Within r2SCAN+D3(BJ), MoSe₆W₂ (#187) ((0001) in-plane biaxial strain of +0.75%) is found to have a mean atomic volume of 21 Å³ per atom. B₂GaLaO₆ (#148) was studied in DFT (r2SCAN), where its mean atomic volume equals 11 Å³ per atom. Sc2Ti2O7 (Fd-3m) (at 4 GPa) was studied in HSE06+BSE, where its refractive index n at 589 nm with electron-hole interaction equals 2.422. Hg₃MgS₄ (#160) ((0001) in-plane biaxial strain of +0.8%) was studied in AM05, where its mean atomic volume equals 25 Å³ per atom.